formula, functional, remark, thermochemical threshold E_th(0 K) [eV]
gas-phase ion-pair formation e⁻ + MoMeCl3 → MoCl3⁻ + CH3⁺ + e⁻, r²SCAN-D4//ωB97X-D3(BJ), not checked against measurements, 10.14